crystal	space group	experimental value	functional	remark	calculated band gap [eV]
V3Cd2Ba2TlO12	#142	-	HSE06	-	3.8
chromium nitride	#187	-	r²SCAN	-	0.0
Zn2PtSi	#122	-	r²SCANh	-	0.0
Cu3MnMg2Sb3	#44	-	r²SCAN	-	0.0
Sm2GeO5	Pnma	-	HSE06	4f levels left out	5.2
Al2InZnAs3Se	#25	-	HSE06	-	1.7
SnY2S5	#44	-	HSE06	-	2.4
lanthanum aluminate	#140	LaAlO3 (perovskite): band gap 5.6 eV (d-state bandgap)	r²SCAN	-	4.1
SnZn2HgCs2Te6	#15	-	HSE06	-	1.1
Zr2Mg5Sb4	#115	-	PBEsol	-	0.0
SrLi2SiTe4	#152	-	HSE06	-	2.2
BaMgTe2O6	#148	-	r²SCAN	-	3.1
LaSiO2N	#123	-	HSE06	-	2.7
Pt2SrAs2	#14	Pt2SrAs2 (CaBe2Ge2 type, P4/nmm): band gap 0 eV (a metal, no gap)	HSE06	-	0.6
ScMg2AgSe4	#65	-	HSE06	-	1.9
BaMgTe2O7	Ama2	-	DD-r²SCANH with spin-orbit coupling	-	5.1